DFT results

Calculations on O at the asymmetric 35.4° grain boundary (1 -4 1)/(-11 -4 5) (Σ27) in fcc Cu (lowest arrangement found, 9.83 solute atoms per nm²) with r2SCAN (remark: not checked against measurements; the solute changed the boundary's structure; a lower structure may exist) yield an average segregation energy per solute atom (reference: most stable site in bulk Cu, negative if bound) of -1.34 eV.